Calculated properties

GGA-PBEsol gives Ce$_{2}$Se$_{2}$BrCl in No. 115 (uniaxial strain ε = -1% along [001]) a density of states within about 0.2 eV of the Fermi level of 2.883 states/eV per atom, a spin polarisation near the Fermi level of 97.70 %, a largest spin moment on one atom of 0.931 μB, an energy relative to the unstrained cell of 1.050 meV/atom and a uniaxial stress, positive in tension of -1.202 GPa.
LDA gives PbWS$_{2}$Se$_{2}$ in No. 164 a density of states within about 0.2 eV of the Fermi level of 0.370 states/eV per atom.
r²SCAN gives Li3Tl in Fm-3m a density of states within about 0.2 eV of the Fermi level of 0.365 states/eV per atom, a mean Fermi velocity of 9.149 10⁵ m/s, a shear modulus (Hill average) of 14.66 GPa, a Young's modulus (Hill average) of 36.83 GPa, an elastic constant C11 of 32.61 GPa and an elastic constant C12 of 21.46 GPa.
r²SCAN predicts that rock-salt ZnTe has a density of states within about 0.2 eV of the Fermi level of 0.470 states/eV per atom and a mean Fermi velocity of 6.049 10⁵ m/s.
GGA-PBEsol predicts that Pd3CoPtNi5 in Pm (on the lattice of Fe3CoPtNi5) has a density of states within about 0.2 eV of the Fermi level of 1.277 states/eV per atom, a spin polarisation near the Fermi level of -62.29 % and a largest spin moment on one atom of 1.873 μB.
r2SCAN+D3(BJ) gives ordered In$_{0.5}$Al$_{0.5}$Sb in No. 186 a density of states within about 0.2 eV of the Fermi level of 0.268 states/eV per atom.
AM05 gives W$_{2}$Nb$_{3}$C$_{5}$ in No. 166 a density of states within about 0.2 eV of the Fermi level of 0.407 states/eV per atom.
PBEsol+SOC predicts that Hf$_{2}$Ir$_{2}$Co$_{2}$ZnIn in No. 115 has a density of states within about 0.2 eV of the Fermi level of 0.391 states/eV per atom, a largest spin moment on one atom of 0.646 μB and a largest orbital moment on one atom, in size of 0.019 μB.